Calculated properties

PBEsol ΔSCF on r2SCAN+rVV10 geometries run on (-111)-oriented monoclinic HfO2 after surface hydroxylation (2.3 × 10¹⁴ terminal and 2.3 × 10¹⁴ bridging OH groups/cm²), surface Hf atom (bonded to 6 O, and to O of the adsorbate; 1.5 Å below the adsorbate-free surface's top heavy atom) beside the adsorbed product of the step O-AlMe(OiPr)* + H2O → O-Al(OH)(OiPr)* + CH4 (earlier: AlMe2(OiPr) monomer binds at O-H and loses Me as CH4), at a coverage of 0.76/nm² (remark: its lab check passed, but had no case like this; its calibration, in a metal, may not carry over; the product may have lower forms; less sure for a transition metal in a compound) finished: BE(Hf 4f7/2) relative to E_vac of the surface prior to adsorption (single-line experimental calibration) = 21.19 eV